DFT results

DFT (r2SCAN) predicts that reidite (zirconium silicate) (+1.5% (110) biaxial strain) (remark: doubtful) has a conduction-band effective mass of 3.94 m0.